Computed values

Cd₅OTe₄ (I4̄m2), -3.6% uniaxial strain along [001], other dimensions held | r2SCAN | CBM effective mass 0.09 m0